Simulation summary

compound & system & functional & shortest Mo(adsorbate)–Mo(surface) bond length [Å] \\
\hline
single Mo adatom on Mo(110) with O preadsorbed at 8.0 × 10¹⁴ atoms/cm² & 1.12 nm² surface supercell & rev-vdW-DF2 & 2.42 \\